Simulation summary

a-InGaZnO (In:Ga:Zn = 1:4:1), O atom (bonded to 3 In; 3.54 Å from the defect) at interstitial H (charge -1; as a hydroxyl; nearest metals Ga at 2.5 Å, Zn at 2.7 Å, In at 2.7 Å, Ga at 3.0 Å and In at 3.0 Å) by DFT (r2SCAN) (remark: not checked against measurements; a learned potential made the glass; it may ionize in a larger cell; metals trap two of the electrons, and in HSE06 such forms are almost never as stable as charge +1; includes a lasting rearrangement of the glass; without the cell's charged background, about 0.2 eV higher per unit of positive charge; with the core hole its sign may differ) -> initial-state ΔBE(O 1s) vs. the O mean in the defect-free film -0.89 eV, ΔE$_{B}$(O 1s, initial state) with respect to the same site in the defect-free cell -0.19 eV
clean NiO(100), etch step SF4(g) → F (on 1 Ni) + SF3 (on 2 Ni and 1 O), with the surface's Ni-O parted (SF4 breaking its S-F bond), 1.38 nm^2 surface supercell by RPBE//r2SCAN+rVV10 (remark: not checked against measurements; no Hubbard U; the path starts from an adduct; the saddle covers only a later part of the step; the saddle covers only part of the step) -> E$_{a}$,rev 0.33 eV